Simulation summary

compound	case	theory	remark	thermochemical threshold energy at 0 K [eV]
gas-phase dissociative ionization e⁻ + TeMe(NCO) → Te(NCO) + CH3⁺ + 2 e⁻	-	ωB97M-V//ωB97X-D3(BJ)	not checked against measurements	11.95
the gas-phase dissociative ionization e⁻ + TiCl(OMe)3 → Ti(OMe)3⁺ + Cl + 2 e⁻	-	B2GP-PLYP-D3(BJ)//ωB97X-D3(BJ)	not checked against measurements	10.84
the gas-phase dissociative ionization e⁻ + V(SH) → V⁺ + SH + 2 e⁻	-	B2GP-PLYP-D3(BJ)//ωB97X-D3(BJ)	not checked against measurements	9.66
formation of the RuI2⁺/I⁻ ion pair in electron collisions with free RuI3 molecules	-	B2GP-PLYP-D3(BJ)//ωB97X-D3(BJ)	not checked against measurements; a ground state's spin is unsure	7.52
the gas-phase dissociative electron attachment e⁻ + B(CH2Ph)Cl2 → B(CH2Ph)Cl⁻ + Cl	-	B2GP-PLYP-D3(BJ)//ωB97X-D3(BJ)	not checked against measurements	4.44
gas-phase ion-pair formation e⁻ + ZnEt2(NCMe) → ZnEt(NCMe)⁺ + C2H5⁻ + e⁻	NCMe: acetonitrile	PBE0-D3(BJ)//ωB97X-D3(BJ)	not checked against measurements	7.87
gas-phase dissociative ionization e⁻ + InH(OMe) → InH + OCH3⁺ (rearranged) + 2 e⁻	-	r2SCAN-D4//ωB97X-D3(BJ)	not checked against measurements	9.31
gas-phase dissociative electron attachment e⁻ + CoCl2(NMe3) → CoCl(NMe3)⁻ + Cl	-	r2SCAN-D4//ωB97X-D3(BJ)	not checked against measurements	3.91